Simulation summary

| Compound | Symmetry | Method | Remark | Mixing enthalpy with respect to I4mm Pb4SnSe3Te2 and I4mm Pb4SnS3Te2 [meV/atom] |
|---|---|---|---|---|
| Pb8Sn2Se3S3Te4 | Amm2 | LDA | doubtful: it includes the strain energy of another functional's geometry | 2.565 |